1. Zn₆Ca₅ (Cmmm, orthorhombic): r2SCAN partial DOS of Ca 3d states at EF per eV and Ca atom 0.81, partial DOS of Zn 3d states at EF per eV and Zn atom 0.006
2. NiCa₂F₆ (P4₂/mnm, tetragonal): r2SCAN+U shifted to the HSE06 gap long-wavelength refractive index 1.45, high-frequency dielectric constant 2.12, n at 589 nm 1.46, Δn(λ → ∞) 0.025, birefringence at 589 nm 0.025, Vd 87